Calculated properties

formula & symmetry & method & longitudinal velocity of sound [km/s] & shear wave velocity [km/s] & θD [K] & measured \\
\hline
LuCo3B2 & P6/mmm & r2SCAN+rVV10 & 6.52 & 3.85 & 582 & Debye temperature 476 K (calorimetric, specific heat) \\